DFT results

Crystal & Symmetry & Method & Result \\
\hline
C$_6$H$_5$N$_2$Cl & P$\bar{1}$ & r²SCAN+rVV10 shifted to the HSE06 gap & photon energy hν at the 1 per micron onset of direct absorption 3.54 eV; calculated absorption onset relative to the band gap 0.03 eV; photon energy hν at the 10 per micron onset of direct absorption 3.58 eV; absorption coefficient at 589 nm from direct transitions 0.00 per μm; photovoltaic efficiency limit of a 0.5 μm film from direct optical transitions 1.1 % \\
MoLaBa$_2$O$_6$ & C2/m & r²SCAN+U & mean Ba Bader volume 23.6 Å^3; mean La Bader volume 17.6 Å^3; mean Mo Bader volume 9.3 Å^3; mean O Bader volume 14.2 Å^3 \\
Tb2Cu(SO4)2(TeO3)2 & P-1 & r²SCAN+U & net moment of the non-4f electrons 0.00 μB per formula unit \\
Sc$_3$Se$_4$O$_{12}$F & P6$_3$ & r2SCAN meta-GGA & G 34.8 GPa; modulus of elasticity in tension 86.6 GPa; transverse contraction ratio 0.24; D$_{calc}$ 4.01 g/cc; modulus of hydrostatic compression 56.2 GPa; universal anisotropy factor A$_U$ 0.22 \\